Calculated properties

isolated Ru adatom on Cu(111) whose top layer contains Ir at a fraction of 1/4 / transition-state theory on RPBE with r²SCAN+rVV10's prefactor (remark: not checked against measurements; the added element's arrangement is assumed; the prefactor is assumed, and may be tenfold off) / rate per path of exchange with a surface atom (25 °C): 0.0039 s⁻¹ / rate per path of exchange with a surface atom (100 °C): 3.5 s⁻¹ / rate per path of exchange with a surface atom (250 °C): 8100 s⁻¹ / rate per path of exchange with a surface atom (400 °C): 600000 s⁻¹
isolated Ru adatom on W(110) whose top layer contains Ni at a fraction of 1/4 / transition-state theory on PBEsol with r²SCAN+rVV10's prefactor (remark: not checked against measurements; the added element's arrangement is assumed; the prefactor is assumed, and may be tenfold off) / rate per path of exchange with a surface atom (25 °C): 1.1e-08 s⁻¹ / rate per path of exchange with a surface atom (100 °C): 0.00013 s⁻¹ / rate per path of exchange with a surface atom (250 °C): 6.1 s⁻¹ / rate per path of exchange with a surface atom (400 °C): 2300 s⁻¹
isolated W adatom on Ru(0001) whose top layer contains Sn at a fraction of 1/4 / transition-state theory on PBEsol (remark: not checked against measurements; the added element's arrangement is assumed; the prefactor is assumed, and may be tenfold off) / rate per path of exchange with a surface atom (25 °C): 1.4e-23 s⁻¹ / rate per path of exchange with a surface atom (100 °C): 1.8e-16 s⁻¹ / rate per path of exchange with a surface atom (250 °C): 2.2e-08 s⁻¹ / rate per path of exchange with a surface atom (400 °C): 0.00066 s⁻¹
single Co adatom on the Co/Mo(110) surface alloy with 25% Co in the top layer / transition-state theory on RPBE with PBEsol's prefactor (remark: not checked against measurements; the added element's arrangement is assumed; the prefactor is assumed, and may be tenfold off) / rate per path of exchange with a surface atom (25 °C): 0.0036 s⁻¹ / rate per path of exchange with a surface atom (100 °C): 3.7 s⁻¹ / rate per path of exchange with a surface atom (250 °C): 9900 s⁻¹ / rate per path of exchange with a surface atom (400 °C): 790000 s⁻¹